Compound  Space group  System  Functional  Result
Na4SnS4  P-421c  (110) surface  HSE06, with the vacuum from r2SCAN+rVV10  ionization potential from the HSE06 hybrid functional 5.41 eV; E_vac − E_CBM (HSE06, most stable face) 2.20 eV
tetragonal BaCdI4  P4/nbm  (001)-oriented surface  HSE06, with the vacuum from r2SCAN+rVV10  ionization potential from the HSE06 hybrid functional 6.73 eV; E_vac − E_CBM (HSE06, most stable face) 3.08 eV
monoclinic YInF6  P21/m  (010)-oriented surface  HSE06, with the vacuum from r2SCAN+rVV10  ionization potential from the HSE06 hybrid functional 10.94 eV; E_vac − EC (HSE06) 3.88 eV
rhombohedral Sc2S3  R-3c  (0001)-oriented surface  HSE06, with the vacuum from r2SCAN  ionization potential from the HSE06 hybrid functional 8.09 eV; E_vac − EC (HSE06) 5.50 eV
sulvanite-type Cu3TaSe4  -  (110)-oriented surface  HSE06, with the vacuum from r2SCAN+rVV10  ionization potential from the HSE06 hybrid functional 5.25 eV; E_vac − E_CBM (HSE06, most stable face) 2.81 eV
TlScS2  P63/mmc  (0001) surface, against: TiO2  HSE06, with the vacuum from r2SCAN+rVV10  ionization potential from the HSE06 hybrid functional 3.89 eV; E_vac − EC (HSE06) 2.45 eV
rhombohedral GaAlP2  R3m  (11-20)-oriented surface  HSE06, with the vacuum from r2SCAN+rVV10  ionization potential from the HSE06 hybrid functional 5.97 eV; E_vac − E_CBM (HSE06, most stable face) 3.77 eV
rock-salt TlCl  Fm-3m  (100) surface  HSE06, with the vacuum from r2SCAN+rVV10  ionization potential from the HSE06 hybrid functional 5.49 eV; E_vac − E_CBM (HSE06, most stable face) 2.48 eV